With PBEsol, we obtain for B_Si (site 1 of 10) in Si5 Sn1 (space group P3m1, trigonal) (1 out of 30) a N(E) within ~0.4 eV of E_F of 0.080 states/eV per atom.
Calculations on neutral V_Si (site 4 of 7) in C7 Ge1 Si7 Sn1 (space group Cm, monoclinic) (48 atoms per supercell) with optB88-vdW yield a N(E) within ~0.4 eV of E_F of 0.104 states/eV per atom.
With r2SCAN, we obtain for S1 Sb1 Sc2 (space group Pmmn, orthorhombic) a N(E) within ~0.4 eV of E_F of 0.462 states/eV per atom.
With r2SCAN, we obtain for neutral V_Ag (next to 7 Ag, 1 Ga and 4 Sn) in Ag4 Ga1 Sn1 (space group C2/m, monoclinic) (24 atoms per supercell) a N(E) within ~0.4 eV of E_F of 0.278 states/eV per atom.
Calculations on MoSi7C8 (space group P3m1) with rMS-RPBEl yield a N(E) within ~0.4 eV of E_F of 0.117 states/eV per atom.
With WC, we obtain for Al2 Au1 Zr1 (space group P4/mmm, tetragonal) a N(E) within ~0.4 eV of E_F of 0.402 states/eV per atom.
With PBEsol, we obtain for a neutral Ca interstitial in Ca6Mg2N (space group Fm-3m) (36-atom cell) a N(E) within ~0.4 eV of E_F of 0.812 states/eV per atom.
Calculations on La2YB6 (space group R-3m) with r2SCAN yield a N(E) within ~0.4 eV of E_F of 0.444 states/eV per atom, a VRH shear modulus G of 77.70 GPa, a Hill-averaged Young's modulus of 193.6 GPa, a maximum zone-centre phonon frequency ω_max of the modelled cell of 681.8 1/cm, a mixing enthalpy with respect to P6/mmm YB₂ and P6/mmm LaB₂ of 48.51 meV atom⁻¹ and a VRH Poisson's ratio of 0.246.
Calculations on neutral V_C (next to 6 Nb) in C1 Hf1 In1 Nb1 (space group P3̄m1, trigonal) (32 atoms per supercell) with BEEF-vdW yield a N(E) within ~0.4 eV of E_F of 0.515 states/eV per atom.
With optB88-vdW, we obtain for In_Mg in Mg1 Rh1 Sb1 (space group F4̄3m, cubic) (1 out of 8) a N(E) within ~0.4 eV of E_F of 0.620 states/eV per atom.
Calculations on Au2 Ge3 Sr2 (space group P2₁/m, monoclinic) with r2SCAN yield a N(E) within ~0.4 eV of E_F of 0.310 states/eV per atom.
With HISS, we obtain for Cd substituting for Sn (next to 6 In and 6 Sn) in In7Sn5 (space group Pmm2) (1 in 15) a N(E) within ~0.4 eV of E_F of 0.394 states/eV per atom.
With MGGAC, we obtain for Hg_Au (10-fold site) in Au6 Pd1 (space group P4/mmm, tetragonal) (1 out of 24) a N(E) within ~0.4 eV of E_F of 0.267 states/eV per atom.
Calculations on B2 Fe3 (space group P4/mbm, tetragonal) with r2SCAN yield a N(E) within ~0.4 eV of E_F of 0.396 states/eV per atom, a spin polarization around the Fermi energy of -29.39 % and a maximum site-projected spin moment of 2.732 μ_B.
Calculations on C_N in N1 Ti6 (space group P3̄1m, trigonal) (1 out of 4) with r2SCAN yield a N(E) within ~0.4 eV of E_F of 0.833 states/eV per atom.
Calculations on Ti_V (site 1 of 2) in Mo5 N8 V3 (space group P6̄m2, hexagonal) (16.7% Ti doping) with HSE06 (remark: doubtful: the cells may be in different spin or electronic states, so their differences needn't come from the stated change) yield a N(E) within ~0.4 eV of E_F of 0.263 states/eV per atom.
Calculations on Ta11Nb (space group Cmmm) with optB86b-vdW yield a N(E) within ~0.4 eV of E_F of 1.348 states/eV per atom.
Calculations on Y2AgSn (space group P4/mmm) with r²SCAN+SOC yield a N(E) within ~0.4 eV of E_F of 0.715 states/eV per atom.
With r²SCAN+SOC, we obtain for I_Se (site 1 of 2) in Ge3 Se4 Te1 Y8 (space group R3̄m, rhombohedral) (1 out of 8) a N(E) within ~0.4 eV of E_F of 0.279 states/eV per atom.
With HSE06, we obtain for neutral V_Sc in O1 Sc3 Sn1 (space group Pm3̄m, cubic) (35 atoms per supercell) a N(E) within ~0.4 eV of E_F of 0.719 states/eV per atom.
With HSE12s, we obtain for Pd2 Pt8 Rh1 (space group C2/m, monoclinic) a N(E) within ~0.4 eV of E_F of 1.163 states/eV per atom.
Calculations on neutral V_Mo (next to 4 Mo and 4 Nb) in Mo5 Nb7 (space group Cmmm, orthorhombic) (24 atoms per supercell) with HSE06 yield a N(E) within ~0.4 eV of E_F of 0.782 states/eV per atom.
Calculations on Ru_Co in Bi2 Co1 Hf4 (space group C2/c, monoclinic) (1 out of 4) with PBEsol yield a N(E) within ~0.4 eV of E_F of 0.757 states/eV per atom.
Calculations on Au1 Mg4 Zn3 (space group R3̄m, rhombohedral) with HSE06 yield a N(E) within ~0.4 eV of E_F of 0.268 states/eV per atom.